Relaxed structures from a DFT study of interstitial Li at the Ga core of the 30° Shockley partial in GaP (F-43m)

They can include metastable forms and reference structures, such as a clean host or a free molecule. Learned potentials proposed many of the starting structures, and made any amorphous part.

The defect in the dipole's cell (Ga288LiP288, charge +3), relaxed in r2SCAN:
577
Lattice="20.6184 -18.908 0.9328 19.5518 18.908 -0.8187 0 0 15.4207" pbc="T T T"
P 12.017 9.035 -0.338
Ga 27.62 9.835 -0.277
P 16.535 5.895 -0.171
Ga 25.429 6.69 -0.18
P 18.739 9.035 -0.157
P 25.41 9.04 -0.196
Ga 14.261 9.814 -0.227
P 14.287 12.188 -0.21
P 21.068 2.744 -0.054
Ga 16.599 3.539 -0.103
Ga 23.273 3.54 -0.071
P 23.221 5.894 -0.135
Ga 18.763 6.676 -0.138
Ga 20.965 9.818 -0.149
P 20.968 12.178 -0.122
Ga 16.532 12.966 -0.136
Ga 23.189 12.963 -0.147
P 16.589 15.333 -0.063
P 23.211 15.321 -0.08
Ga 18.836 16.135 -0.033
P 12.475 -0.441 0.144
P 18.974 -0.398 0.072
Ga 14.631 0.396 0.059
Ga 21.185 0.389 0.06
Li 30.54 -0.965 0.204
Ga 12.496 -2.805 0.278
Ga 25.808 -2.765 0.263
P 28.16 -6.688 0.403
Ga 10.317 -6.052 0.449
P 30.426 -3.491 0.426
Ga 30.407 -5.917 0.496
P 10.348 -3.74 0.455
P 8.072 -6.735 0.568
Ga 5.864 -2.788 0.683
Ga 32.752 -2.754 0.823
P 5.904 -0.412 0.816
Ga 3.756 0.424 0.917
P 39.616 -0.402 1.035
Ga 37.417 0.41 1.085
P 4.06 2.771 1.149
P 32.831 -0.356 1.172
Ga 6.332 3.537 1.218
P 6.386 5.899 1.321
Ga 33.169 3.639 1.434
P 33.205 5.975 1.472
Ga 8.641 6.647 1.505
P 9.213 -0.601 1.615
P 10.988 2.694 1.627
P 30.954 2.917 1.626
Ga 28.747 6.758 1.628
P 28.743 9.093 1.635
Ga 10.895 9.833 1.567
Ga 13.216 3.525 1.738
P 13.164 5.887 1.663
P 26.555 5.918 1.739
Ga 15.401 6.672 1.741
P 15.387 9.037 1.714
Ga 24.296 9.821 1.741
P 17.727 2.748 1.849
Ga 26.588 3.566 1.815
P 19.884 5.891 1.799
Ga 22.103 6.678 1.793
P 22.079 9.034 1.776
Ga 17.622 9.818 1.767
P 17.638 12.182 1.793
P 24.294 12.175 1.764
Ga 19.87 12.97 1.814
P 24.397 2.752 1.862
Ga 19.945 3.534 1.863
P 19.917 15.332 1.887
Ga 22.146 16.132 1.874
P 15.659 -0.398 2.039
P 22.315 -0.406 1.999
P 28.875 -0.385 1.964
Ga 11.307 0.372 1.997
Ga 17.869 0.394 2.002
Ga 24.508 0.399 1.985
P 18.008 -16.136 2.103
Ga 20.241 -15.338 2.076
P 20.234 -3.543 2.117
Ga 15.783 -2.754 2.137
Ga 22.452 -2.763 2.127
P 20.298 -12.98 2.158
Ga 15.875 -12.163 2.215
Ga 22.533 -12.198 2.173
P 15.872 -9.814 2.241
P 22.551 -9.836 2.204
Ga 18.095 -9.036 2.202
P 18.07 -6.68 2.189
P 24.776 -6.696 2.23
Ga 20.292 -5.901 2.178
P 13.577 -3.556 2.223
P 26.963 -3.55 2.222
Ga 24.786 -9.063 2.252
Ga 13.617 -5.912 2.262
Ga 27.009 -5.92 2.307
Ga 9.191 -2.887 2.306
Ga 29.184 -2.751 2.296
Ga 30.931 0.698 2.345
P 29.28 -9.876 2.4
Ga 11.42 -9.058 2.371
P 11.407 -6.714 2.397
P 31.537 -6.684 2.46
Ga 6.957 -5.956 2.509
Ga 33.792 -5.936 2.645
P 6.974 -3.606 2.558
Ga 7.21 0.389 2.627
P 33.854 -3.564 2.737
Ga 36.12 -2.778 2.809
P 2.726 -0.407 2.847
Ga 0.533 0.408 2.892
P 36.316 -0.413 2.993
Ga 34.141 0.397 3.103
P 7.499 2.706 3.134
P 34.249 2.774 3.308
Ga 32.101 6.748 3.42
Ga 9.781 3.436 3.481
P 9.775 5.827 3.463
P 29.861 6.042 3.548
P 12.017 9.032 3.518
Ga 29.879 3.73 3.568
Ga 12.014 6.65 3.566
Ga 14.26 9.811 3.63
Ga 27.628 9.851 3.581
P 14.284 12.183 3.65
P 14.353 2.741 3.708
P 27.73 2.776 3.723
P 16.529 5.889 3.685
P 23.227 5.898 3.721
Ga 18.759 6.674 3.718
Ga 25.436 6.699 3.671
P 18.74 9.035 3.698
P 25.416 9.05 3.659
Ga 20.967 9.822 3.706
P 20.978 12.185 3.732
Ga 16.527 12.963 3.723
Ga 23.204 12.974 3.708
P 21.075 2.747 3.802
Ga 16.588 3.529 3.756
Ga 23.28 3.543 3.784
P 16.583 15.328 3.803
P 23.253 15.338 3.774
Ga 18.824 16.13 3.828
P 19.01 -0.399 3.927
P 25.612 -0.407 3.937
Ga 14.48 0.392 3.937
Ga 21.211 0.393 3.919
Ga 27.784 0.41 3.923
P 21.334 -16.136 3.996
Ga 16.917 -15.33 4.048
Ga 23.577 -15.341 4.015
Ga 19.117 -2.756 4.037
P 12.236 -0.416 4.041
P 16.967 -12.972 4.123
P 23.643 -12.981 4.103
Ga 19.194 -12.186 4.093
P 19.203 -9.827 4.125
Ga 21.432 -9.047 4.128
P 21.413 -6.687 4.114
Ga 16.959 -5.899 4.118
Ga 23.643 -5.913 4.143
P 23.588 -3.551 4.075
P 16.906 -3.543 4.062
Ga 12.443 -2.768 4.138
Ga 25.809 -2.763 4.119
Ga 25.887 -12.207 4.171
P 25.916 -9.838 4.192
Ga 14.766 -9.036 4.181
P 14.743 -6.686 4.174
P 12.551 -9.827 4.264
Ga 28.159 -9.064 4.301
P 28.171 -6.679 4.255
Ga 10.261 -5.891 4.313
Ga 30.408 -5.86 4.348
P 10.223 -3.503 4.325
P 30.443 -3.457 4.263
P 8.062 -6.709 4.426
Ga 5.935 -2.789 4.534
P 6.179 -0.422 4.629
Ga 32.733 -2.749 4.655
Ga 3.932 0.397 4.743
Ga 31.017 0.644 4.819
P 39.585 -0.408 4.907
P 33.063 -0.415 5.033
Ga 37.401 0.41 4.957
P 4.088 2.759 4.995
Ga 6.348 3.526 5.058
P 6.395 5.893 5.164
Ga 33.2 3.644 5.259
P 33.218 5.98 5.323
P 31.002 2.9 5.438
Ga 8.645 6.649 5.352
Ga 10.894 9.841 5.418
P 10.945 2.67 5.507
P 13.152 5.87 5.522
Ga 28.747 6.764 5.492
P 28.743 9.098 5.498
Ga 13.195 3.501 5.602
Ga 26.595 3.567 5.633
P 26.556 5.92 5.593
Ga 15.393 6.663 5.597
Ga 22.103 6.678 5.646
P 15.383 9.03 5.57
P 22.077 9.033 5.631
Ga 17.62 9.814 5.622
Ga 24.294 9.818 5.596
P 17.638 12.179 5.649
P 24.288 12.17 5.625
P 17.73 2.749 5.701
P 24.403 2.753 5.717
Ga 19.948 3.536 5.715
P 19.885 5.892 5.653
Ga 19.871 12.97 5.667
P 19.922 15.333 5.738
Ga 22.152 16.138 5.718
P 15.677 -0.402 5.838
P 29.081 -0.342 5.796
Ga 17.88 0.395 5.826
Ga 20.237 -15.333 5.933
P 22.322 -0.402 5.871
Ga 24.519 0.399 5.855
P 18.007 -16.134 5.957
P 20.298 -12.975 6.013
Ga 22.531 -12.188 6.028
P 18.072 -6.677 6.049
Ga 20.295 -5.899 6.036
P 13.58 -3.56 6.045
P 20.237 -3.541 5.978
Ga 15.784 -2.758 5.977
Ga 22.456 -2.76 5.985
Ga 11.178 0.363 6.046
Ga 15.884 -12.158 6.066
P 15.877 -9.81 6.1
P 22.554 -9.827 6.059
Ga 24.791 -9.052 6.108
Ga 18.099 -9.032 6.059
P 24.787 -6.685 6.083
Ga 13.621 -5.915 6.102
P 26.997 -3.527 6.068
Ga 29.226 -2.698 6.107
Ga 11.421 -9.059 6.19
P 11.41 -6.717 6.188
Ga 27.022 -5.901 6.154
P 29.282 -9.875 6.25
P 31.534 -6.679 6.305
Ga 6.95 -5.966 6.379
Ga 9.158 -2.884 6.375
Ga 33.787 -5.937 6.503
P 6.95 -3.621 6.454
P 33.844 -3.566 6.58
P 2.754 -0.399 6.645
Ga 36.107 -2.778 6.672
Ga 0.552 0.408 6.713
Ga 7.08 0.407 6.681
P 36.319 -0.411 6.886
Ga 34.157 0.445 6.937
P 7.461 2.735 7.01
P 9.155 -0.594 7.061
P 34.266 2.798 7.156
Ga 9.757 3.457 7.349
P 9.767 5.841 7.32
Ga 32.101 6.762 7.263
Ga 29.877 3.655 7.36
P 29.881 5.99 7.391
Ga 12.01 6.654 7.421
P 12.017 9.035 7.369
Ga 27.62 9.838 7.44
P 16.534 5.896 7.54
Ga 25.431 6.691 7.523
P 25.41 9.041 7.515
Ga 14.26 9.812 7.486
P 14.286 12.184 7.505
P 14.375 2.741 7.561
P 27.72 2.793 7.57
Ga 16.597 3.54 7.607
Ga 23.277 3.541 7.633
P 23.222 5.895 7.576
Ga 18.762 6.677 7.572
P 18.739 9.036 7.554
Ga 20.964 9.819 7.561
P 20.968 12.178 7.589
Ga 16.53 12.964 7.578
Ga 23.189 12.964 7.564
P 23.211 15.322 7.633
Ga 27.887 0.45 7.679
P 21.071 2.746 7.657
P 16.59 15.331 7.657
Ga 18.837 16.133 7.684
P 21.34 -16.136 7.845
P 18.979 -0.396 7.788
P 25.699 -0.395 7.78
Ga 14.629 0.397 7.769
Ga 21.191 0.391 7.778
Ga 16.936 -15.321 7.905
Ga 23.584 -15.343 7.86
P 23.646 -12.983 7.95
Ga 19.201 -12.181 7.95
P 16.891 -3.537 7.919
P 23.607 -3.541 7.928
Ga 19.107 -2.752 7.891
P 12.473 -0.441 7.854
P 16.975 -12.966 7.978
Ga 25.892 -12.217 8.019
P 19.21 -9.823 7.981
P 25.917 -9.844 8.044
Ga 14.758 -9.03 8.035
Ga 21.438 -9.042 7.984
P 14.729 -6.678 8.032
P 21.423 -6.681 7.969
Ga 16.95 -5.894 7.974
Ga 23.652 -5.905 7.995
Ga 12.496 -2.805 7.989
Ga 25.833 -2.756 7.958
P 12.533 -9.802 8.118
P 28.168 -6.683 8.106
P 30.426 -3.47 8.106
Ga 28.159 -9.069 8.153
Ga 10.317 -6.051 8.16
Ga 30.405 -5.872 8.197
P 10.348 -3.739 8.166
P 8.071 -6.732 8.283
Ga 5.864 -2.788 8.395
Ga 32.699 -2.781 8.49
P 5.903 -0.412 8.53
Ga 3.756 0.425 8.632
P 32.964 -0.404 8.805
P 39.631 -0.405 8.765
Ga 37.438 0.409 8.815
P 4.059 2.772 8.86
Ga 6.331 3.537 8.928
P 6.385 5.899 9.03
Ga 33.226 3.655 9.104
Ga 30.99 0.653 9.221
P 33.215 5.985 9.169
Ga 8.64 6.647 9.214
P 9.213 -0.6 9.325
P 10.987 2.694 9.337
P 30.997 2.932 9.304
Ga 28.756 6.744 9.331
P 28.748 9.083 9.349
Ga 10.894 9.834 9.273
Ga 13.214 3.526 9.448
P 13.163 5.888 9.373
P 26.558 5.922 9.446
P 15.386 9.037 9.427
Ga 26.587 3.574 9.487
P 19.883 5.892 9.509
Ga 15.4 6.672 9.452
Ga 22.101 6.68 9.501
P 22.078 9.035 9.486
Ga 17.622 9.817 9.479
Ga 24.296 9.821 9.45
P 17.637 12.181 9.506
P 24.294 12.175 9.475
Ga 19.869 12.969 9.527
P 17.725 2.748 9.559
P 24.403 2.752 9.568
Ga 19.943 3.536 9.57
P 19.918 15.331 9.602
Ga 22.147 16.132 9.588
P 15.655 -0.398 9.749
P 22.345 -0.4 9.71
P 29.006 -0.385 9.701
Ga 11.306 0.372 9.707
Ga 17.864 0.395 9.711
Ga 24.551 0.4 9.683
P 18.017 -16.134 9.815
Ga 20.248 -15.335 9.789
P 20.242 -3.539 9.826
Ga 15.782 -2.754 9.847
Ga 22.462 -2.758 9.832
P 20.302 -12.977 9.868
Ga 15.888 -12.157 9.918
Ga 22.536 -12.194 9.883
P 15.876 -9.81 9.949
P 22.555 -9.831 9.914
Ga 18.1 -9.032 9.91
P 18.074 -6.677 9.899
P 24.785 -6.688 9.938
Ga 20.297 -5.897 9.887
P 13.576 -3.557 9.933
P 26.992 -3.535 9.925
Ga 24.791 -9.057 9.961
Ga 13.617 -5.913 9.972
Ga 27.021 -5.912 10.008
Ga 9.191 -2.886 10.017
Ga 29.231 -2.759 9.976
P 29.279 -9.876 10.108
Ga 11.422 -9.059 10.078
P 11.407 -6.716 10.108
P 31.533 -6.686 10.157
Ga 6.956 -5.954 10.222
P 6.974 -3.605 10.27
Ga 7.212 0.39 10.338
Ga 33.784 -5.935 10.354
P 33.831 -3.556 10.426
Ga 36.098 -2.781 10.518
P 2.728 -0.408 10.565
Ga 0.535 0.408 10.617
P 36.274 -0.407 10.713
Ga 34.11 0.46 10.764
P 7.5 2.707 10.844
P 34.255 2.806 11.014
Ga 32.111 6.739 11.124
Ga 9.781 3.437 11.191
Ga 29.846 3.678 11.248
P 9.775 5.828 11.173
P 29.879 5.999 11.248
P 12.017 9.033 11.226
Ga 12.014 6.65 11.276
Ga 14.258 9.815 11.341
Ga 27.629 9.846 11.289
P 14.352 2.741 11.418
P 27.7 2.801 11.434
P 16.528 5.889 11.396
P 23.226 5.899 11.428
Ga 18.758 6.674 11.429
Ga 25.433 6.7 11.377
P 18.74 9.034 11.409
P 25.415 9.05 11.368
Ga 20.967 9.821 11.417
P 14.28 12.19 11.36
P 20.979 12.183 11.443
Ga 16.524 12.966 11.433
Ga 23.204 12.973 11.418
P 21.073 2.747 11.508
Ga 16.588 3.529 11.466
Ga 23.276 3.545 11.485
P 16.574 15.333 11.51
P 23.256 15.336 11.485
Ga 18.818 16.131 11.538
P 19.01 -0.4 11.631
P 25.666 -0.405 11.649
Ga 14.477 0.391 11.647
Ga 21.21 0.393 11.617
Ga 27.827 0.467 11.569
P 21.334 -16.136 11.712
Ga 23.577 -15.341 11.728
Ga 19.118 -2.756 11.744
Ga 16.938 -15.321 11.759
P 16.969 -12.965 11.834
P 23.642 -12.981 11.814
Ga 19.199 -12.182 11.804
P 19.205 -9.823 11.836
Ga 21.435 -9.044 11.838
P 21.418 -6.683 11.823
Ga 16.959 -5.9 11.828
P 16.906 -3.545 11.771
P 23.597 -3.545 11.783
Ga 12.443 -2.768 11.848
Ga 25.822 -2.768 11.814
P 12.234 -0.417 11.751
Ga 25.886 -12.21 11.881
P 25.914 -9.841 11.902
Ga 14.766 -9.04 11.89
P 14.742 -6.69 11.884
Ga 23.648 -5.91 11.85
P 12.549 -9.835 11.972
Ga 28.157 -9.072 12.009
P 28.165 -6.687 11.963
Ga 10.262 -5.893 12.024
P 10.223 -3.505 12.036
P 30.43 -3.493 11.967
P 8.063 -6.713 12.136
Ga 30.406 -5.895 12.053
Ga 5.936 -2.788 12.245
Ga 32.699 -2.777 12.348
P 6.183 -0.422 12.34
Ga 3.938 0.397 12.455
P 39.557 -0.405 12.621
P 32.937 -0.395 12.663
Ga 37.364 0.414 12.676
P 4.09 2.758 12.706
Ga 6.35 3.526 12.769
P 6.395 5.893 12.875
Ga 33.218 3.651 12.979
P 33.21 5.982 13.04
Ga 30.965 0.681 13.076
Ga 8.645 6.647 13.063
Ga 10.896 9.832 13.13
P 10.945 2.67 13.217
P 30.979 2.948 13.172
P 13.152 5.871 13.233
Ga 28.751 6.743 13.198
P 28.746 9.082 13.2
Ga 13.195 3.501 13.313
P 26.551 5.925 13.301
Ga 15.393 6.663 13.307
P 15.383 9.031 13.279
P 22.077 9.032 13.341
Ga 17.62 9.814 13.332
Ga 24.294 9.816 13.306
P 24.289 12.168 13.335
P 17.73 2.748 13.41
P 24.388 2.753 13.422
Ga 19.947 3.535 13.424
Ga 26.569 3.58 13.364
P 19.885 5.891 13.363
Ga 22.103 6.677 13.356
P 17.638 12.18 13.356
Ga 19.871 12.969 13.376
P 19.922 15.332 13.444
Ga 22.152 16.137 13.426
P 15.676 -0.404 13.546
Ga 17.879 0.394 13.532
Ga 24.506 0.4 13.546
Ga 20.235 -15.335 13.647
P 22.313 -0.405 13.565
P 28.991 -0.397 13.578
P 17.998 -16.133 13.676
P 20.294 -12.977 13.725
Ga 22.528 -12.191 13.74
Ga 20.293 -5.901 13.745
P 20.235 -3.543 13.686
Ga 15.783 -2.76 13.686
Ga 22.454 -2.762 13.691
Ga 15.884 -12.16 13.78
P 15.873 -9.812 13.811
P 22.55 -9.83 13.77
Ga 24.787 -9.06 13.818
Ga 18.097 -9.034 13.769
P 18.07 -6.679 13.759
P 24.779 -6.693 13.795
Ga 13.62 -5.918 13.812
P 13.579 -3.563 13.755
P 26.964 -3.548 13.786
Ga 29.197 -2.808 13.812
Ga 11.179 0.363 13.756
Ga 11.421 -9.066 13.9
P 11.41 -6.723 13.898
Ga 27.015 -5.925 13.866
P 29.281 -9.877 13.961
P 31.535 -6.685 14.016
Ga 6.951 -5.966 14.088
Ga 9.159 -2.884 14.085
Ga 33.785 -5.928 14.213
P 6.951 -3.622 14.163
P 33.827 -3.546 14.289
Ga 36.096 -2.773 14.378
P 2.751 -0.399 14.351
Ga 0.549 0.408 14.416
Ga 7.084 0.408 14.391
P 36.228 -0.401 14.586
Ga 34.042 0.454 14.701
P 7.463 2.735 14.721
P 9.158 -0.594 14.771
P 34.233 2.803 14.892
P 9.767 5.841 15.031
Ga 32.093 6.755 14.991
Ga 9.759 3.457 15.06
P 29.869 5.987 15.108
Ga 12.011 6.653 15.132
Ga 29.843 3.654 15.154
P 14.376 2.74 15.271
P 27.685 2.793 15.285
P 25.617 -0.409 15.485
Ga 27.769 0.456 15.457
P 21.339 -16.137 15.556
Ga 16.918 -15.326 15.622
Ga 23.584 -15.344 15.57
P 23.589 -3.551 15.639
P 16.889 -3.539 15.628
Ga 19.105 -2.754 15.6
P 16.964 -12.97 15.694
P 23.644 -12.984 15.66
Ga 19.193 -12.186 15.662
Ga 25.891 -12.219 15.73
P 19.204 -9.828 15.692
Ga 14.754 -9.034 15.748
Ga 21.433 -9.048 15.695
P 14.727 -6.681 15.742
P 21.415 -6.688 15.679
Ga 16.947 -5.896 15.685
Ga 23.644 -5.914 15.709
P 12.529 -9.807 15.83
P 25.915 -9.848 15.756
Ga 28.158 -9.077 15.866
